First-principles data

An O atom (bonded to 3 In; 2.54 Å from the defect) at an O vacancy (charge 0; the missing O was bonded to 3 In and 1 Zn; nearest metals In at 1.7 Å, Zn at 1.8 Å, In at 2.1 Å, In at 2.6 Å and Zn at 3.5 Å) in amorphous In-Ga-Zn oxide (In:Ga:Zn = 2:1:2) was studied in r2SCAN (remark: such values missed their lab check; a learned potential made the glass), where its quadrupole coupling C_Q of ¹⁷O equals 4.33 MHz and its field-gradient asymmetry η equals 0.17.
Within LAK on r2SCAN geometries, a Zn atom (bonded to 4 O and 1 H; to 4 O without the defect; 1.88 Å from the defect) at an O vacancy with one H 2.1 Å away (charge -1; as H on metal; the missing O was bonded to 1 Ga and 3 Zn; the metals nearest to the vacant site are Ga at 1.7 Å, Zn at 1.8 Å, Zn at 2.0 Å, Zn at 2.6 Å and Zn at 2.7 Å) in amorphous InGaZnO4 (cooled at 270 K/ps) (remark: such values missed their lab check; a learned potential made the glass; it may ionize in a larger cell; metals trap two of the electrons, and in HSE06 such forms are almost never as stable as charge +1; includes a lasting rearrangement of the glass) is found to have a quadrupole coupling C_Q of ⁶⁷Zn of -21.6 MHz.
Within r2SCAN ΔSCF, an O atom (neighbours Ga at 1.82 Å (which has 4 O), Ga at 1.85 Å (5 O), In at 2.22 Å (6 O)) in amorphous multicomponent oxide with In, Ga and Zn cations in a mole ratio of 2:3:1 (no defects, quench #3) (remark: not checked against measurements; a learned potential made the glass) is found to have a core-level O 1s binding-energy shift (relative to its element's mean in the defect-free film) of -0.25 eV.
Within rev-vdW-DF2, the reaction Hf(CH3O)(MeCp)2(CH3)(NH2)* → Hf(CH3O)(MeCp)2(CH3)(NH)* + H* on Hf/N-terminated HfN(100) (remark: this method missed its lab check; DFT didn't follow the whole path) is found to have an activation barrier from the adsorbed reactant of 1.12 eV.
asymmetric coincidence-site-lattice GB in bcc Mo, Σ = 75, 52.2°, (3 -4 0)/(2 -11 10), with N interstitial (rank 104 among 147 sites, lowest MLIP energy first, solute density 0.67 nm⁻²) was studied in PBEsol (remark: not checked against measurements), where its segregation energy from its most stable site in bulk Mo (negative if bound) equals -0.65 eV.
Within RPBE//r2SCAN+rVV10, the reaction N-H* + Ti(NMe2)4 → N-Ti(NMe2)3* + HNMe2 (first ligand exchange) on GaN(10-10) passivated with one NH2 group per top-layer Ga and one H atom per top-layer N (slab area 0.99 nm² per cell) (remark: r2SCAN+rVV10 missed its lab check on barriers) is found to have an activation barrier (from the adsorbed state) of 1.07 eV, a transition-state energy (relative to the separated reactants) of 2.44 eV and a reverse barrier (from the adsorbed products) of 0.31 eV.
Y substituting for Sn in rutile stannic oxide [#136] (charge 0, spin 1/2, about Cs symmetry, nucleus: Sn with 6 O at 2.03 to 2.08 Å, 4.96 Å from the atom with the most spin, mean of 2 alike) was studied in PBEsol on HSE06 geometries, where its net spin on the atom (in its Voronoi cell) equals -0.001 electrons.
the CH2CH(CH2)O + O → CH2CH(CH)O + OH reaction with all species adsorbed on Rh(100) was studied in RPBE//rev-vdW-DF2, where its activation barrier from the separately adsorbed reactants equals 1.10 eV.